Calculated properties

r²SCAN predicts that monoclinic Sc2Ir2GaAl3 intermetallic (Cm, No. 8) has a calculated band gap with spin-orbit coupling of 0.00 eV.
HSE06 predicts that trigonal palladium platinum indium telluride PdPt3In2Te6 (P-3m1, No. 164) has a calculated band gap with spin-orbit coupling of 0.00 eV.